Simulation summary

α-krypton(II) fluoride
functional: DD-RSH-CAM
theoretical minimum direct band gap: 8.420 eV

Pb4Zn4Se2Te3S3 (Pm)
functional: PET-OMAD-S (machine-learned potential)
lowest ω_opt(Γ) (< 0 if imaginary): -44.49 1/cm

W₂Ru₅Pt (Amm2, no. 38)
functional: r²SCAN+rVV10
theoretical band gap: 0.00 eV

Pb₂H₂Cl₄ (P2₁/c, no. 14)
functional: r²SCAN+rVV10
theoretical minimum direct band gap: 1.659 eV

Cu₆MgGe (Cmmm, no. 65), Cmmm configuration
functional: PET-OMat-S (machine-learned potential)
ΔH_f: -0.03 eV atom⁻¹

WMoO₅ (Pmma, no. 51)
functional: r2SCAN
ΔH_f: -2.08 eV atom⁻¹

CaB2F8 (P-3m1), +0.8% biaxial strain in the (0001) plane
functional: HSE06
theoretical band gap: 10.19 eV

Cu3Au-type ZrIr₃, at 2 GPa
functional: HSE06
C44: 241.0 GPa
ν_H: 0.240
longitudinal wave speed c_L in a polycrystal: 5.592 km s⁻¹
polycrystalline shear wave velocity: 3.271 km s⁻¹
Debye temperature (elastic): 436.3 K

CdSc₂O₄ (P-42m, no. 111)
functional: WC
cell volume per atom: 16.2 Å3/atom

Be₃ZnS₂Te₂ (P3m1, no. 156)
functional: PBEsol
hole eff. mass (directional harmonic avg.): 0.325 m_e
Hill shear modulus: 39.18 GPa
Young's modulus (Voigt–Reuss–Hill average): 98.60 GPa
C11: 119.1 GPa
C12: 42.02 GPa

Fe3Pt2Pd5 (P4/mmm)
functional: SevenNet-l3i5 (machine-learned potential)
C44: 89.50 GPa
ν_H: 0.352
longitudinal wave speed c_L in a polycrystal: 4.746 km s⁻¹
polycrystalline shear wave velocity: 2.268 km s⁻¹
Debye temperature (elastic): 310.1 K

Rb2LiGaF6 (Fm-3m), on the lattice of K2LiGaF6
functional: PBEsol
ν_H: 0.303
longitudinal wave speed c_L in a polycrystal: 4.867 km s⁻¹
polycrystalline shear wave velocity: 2.588 km s⁻¹
Debye temperature (elastic): 370.8 K

Na2TaBiS6 (R-3)
functional: MACE-MPA-0 (machine-learned potential)
Hill shear modulus: 8.37 GPa
Young's modulus (Voigt–Reuss–Hill average): 23.18 GPa
ν_H: 0.386
longitudinal wave speed c_L in a polycrystal: 3.174 km s⁻¹
polycrystalline shear wave velocity: 1.370 km s⁻¹
Debye temperature (elastic): 161.1 K

Mo2Co3Si (P63/mmc), on the lattice of Mn2Co3Si
functional: SOGGA
DOS within ~0.4 eV of E_F: 1.092 states/eV per atom

MgBe₄SSe₄ (R3m, no. 160), +3% (10-10) biaxial strain
functional: r2SCAN
unit-cell edge length c: 47.53 Å
density: 3.557 g/cm^3
average nearest-neighbor distance ⟨d_NN⟩: 2.254 Å
min. Mg–1NN distance: 2.472 Å
longest Mg–neighbour distance in the first coordination sphere: 2.649 Å
out-of-plane strain normal to (10-10): -1.673 %

Zr2Nb2Ge3 (C2/m)
functional: HISS+SOC
DOS within ~0.2 eV of E_F: 0.327 states/eV per atom

Mg4CdHgCu2Se8 (Pm)
functional: PET-MAD-S 1.6 (machine-learned potential)
Hill shear modulus: 15.46 GPa
Young's modulus (Voigt–Reuss–Hill average): 42.02 GPa
ν_H: 0.359
longitudinal wave speed c_L in a polycrystal: 3.838 km s⁻¹
polycrystalline shear wave velocity: 1.799 km s⁻¹
Debye temperature (elastic): 205.1 K

Bi₂FeScO₆ (P4/mmm, no. 123), lattice fixed to that of Bi₂FeAlO₆
functional: PBEsol
magnetic moment per atom: 0.13 μB/atom

MnHg3Se4 (P-43m), +1% biaxial strain in the (111) plane, other dimensions held
functional: HSE06
remark: doubtful
theoretical band gap: 0.21 eV

MnFe₃ (R-3m, no. 166)
functional: PBEsol
ΔH_f: 0.06 eV atom⁻¹

PbHgSe₂ (P3m1, no. 156)
functional: RPA@r²SCAN
ΔH_f: -0.38 eV atom⁻¹

CsRb₃Rh₂Sb₄ (Amm2, no. 38)
functional: PBEsol+DMFT
largest long-lived d-shell local moment in the paramagnetic state: 0.167 μB
max. instantaneous d moment: 1.152 μB
m*/m_band: 1.185

Sc₃YN₂ (P6₃/mmc, no. 194)
functional: PET-OMat-S (machine-learned potential)
lowest ω_opt(Γ) (< 0 if imaginary): 24.23 1/cm

Ni₃Al₅ (Cmmm, no. 65)
functional: BEEF-vdW
theoretical band gap: 0.00 eV

RuNi₂Ga (P4/mmm, no. 123), lattice fixed to that of FeNi₂Ga
functional: PBEsol+SOC
remark: doubtful
largest local spin magnetic moment μ_spin: 0.166 μB

rock-salt niobium(IV) carbide (Fm-3m, no. 225), +1.6% (110) biaxial strain
functional: WC
DOS within ~0.2 eV of E_F: 0.380 states/eV per atom
mean Fermi speed: 7.783 10⁵ m/s

Cs₃SO₄H (P-43m, no. 215)
functional: PBEsol
hole eff. mass (directional harmonic avg.): 0.502 m_e

V5Te4 (I4/m), +1.5% shear strain between [001] and [110]
functional: PBEsol
magnetic moment per atom: 0.05 μB/atom

MoFe₂Pt₃ (P4/mmm, no. 123), -1.6% (001) biaxial strain
functional: OFR2
theoretical band gap: 0.00 eV

Ta₃Hg (Pm-3n, no. 223)
functional: LDA (VWN)
remark: doubtful
DOS within ~0.2 eV of E_F: 1.563 states/eV per atom

Sc₂Pb (P4/nmm, no. 129)
functional: PBEsol
cell volume per atom: 23.7 Å3/atom

RbSrSb (P63/mmc)
functional: MACE-MPA-0 (machine-learned potential)
B_0: 26 GPa